[r2SCAN+rVV10] Cu2 Rh1 Zr1 in I4/mmm: plasma frequency along the a axis = 5.14 eV, unscreened plasma frequency along b = 5.14 eV, intraband plasma frequency for c-axis polarisation = 3.83 eV, maximum plasma frequency over all directions = 5.14 eV
[r²SCAN] As4 Be2 Ge1 Pb1 in I-4: bulk modulus B = 68 GPa